Calculated properties

compound	system	functional	shortest Sn-S distance [Å]
single Sn atom on freestanding 1H-phase NbS2 monolayer with two S vacancies on opposite faces at nearest sites	in its adsorbed configuration	rev-vdW-DF2	2.75